First-principles data

MoOF/Mo(110) adsorption system | rev-vdW-DF2 (remark: this method missed its lab check on binding energies) | harmonic free energy of adsorption at 10 Pa (200 °C): -4.17 eV | harmonic free energy of adsorption at 10 Pa (300 °C): -3.89 eV | harmonic free energy of adsorption at 10 Pa (400 °C): -3.61 eV